Calculated properties

| formula | symmetry | system | functional | remark | result |
|---|---|---|---|---|---|
| W3Mo2 | Fmmm | -0.75% uniaxial strain along [001] | r2SCAN | - | computed electronic band gap 0.00 eV |
| HfZrTi₂Ni₂Ru₂ | P4̄m2, tetragonal | - | r2SCAN | - | volume 15.4 A^3/atom |
| intermetallic MnNiZn₆ | I4/mmm, tetragonal | under an applied pressure of 3 GPa | r2SCAN+rVV10 | - | net magnetic moment μ 0.00 μB/atom |
| intermetallic BaPb₃ | R3̄m, rhombohedral | +2.25% strain along [0001], no Poisson relaxation | r2SCAN | - | average nearest-neighbour interatomic distance 3.390 Å; minimum first-shell coordination distance d_min of Ba 3.696 Å; maximum first-shell bond length around barium 3.811 Å |
| dichlorodifluoromethane | Fdd2, orthorhombic | under an applied pressure of 2 GPa | rev-vdW-DF2 | - | volume 16.9 A^3/atom |
| intermetallic Mg₃Y₄Ag | P4/mmm, tetragonal | - | PET-MAD-S 1.6 (machine-learned potential) | - | volume 26.7 A^3/atom |
| intermetallic CuCo₅ | Cmmm, orthorhombic | - | MACE-MPA-0 (machine-learned potential) | - | formation enthalpy 0.08 eV per atom |
| InGaAl₁₀N₁₀As₂ | P1, triclinic | - | PBEsol | - | volume 12.5 A^3/atom |
| Be3Zn4S5Se2 | R3m | - | MACE-MPA-0 (machine-learned potential) | - | B0 78 GPa |
| Ag5HF4 | R-3m | - | vdW-DF | - | density of states N(E) averaged over approximately EF ± 0.2 eV 0.064 states/eV per atom |
| CaCu2Se2 | P-3m1 | on the lattice of CaCu2S2 | v2-sregTM | - | CBM effective mass 0.17 m_0 |
| strontium zinc oxide Sr₄ZnO₅ | I4, tetragonal | - | r2SCAN | - | volume 16.0 A^3/atom |
| intermetallic Y₃PdZn₂ | P4/mmm, tetragonal | +2.4% uniaxial deformation along [001] | r2SCAN | - | density of states N(E) averaged over approximately EF ± 0.2 eV 0.652 states/eV per atom; strain energy Es 2.939 meV atom⁻¹; axial stress under uniaxial loading (tensile positive) 1.848 GPa |
| C₂H₆IAs | Pbca, orthorhombic | - | r2SCAN+D3(BJ)-ATM | - | volume 14.1 A^3/atom |
| Cd₈S₆TeSe | Pm, monoclinic | - | LDA | doubtful: it includes the strain energy of another functional's geometry | formation enthalpy -0.60 eV per atom |
| HgAlSbSe | R3m | - | HSE06 | - | computed minimum vertical band gap 0.534 eV; directionally averaged hole effective mass (harmonic mean) 0.161 m_0 |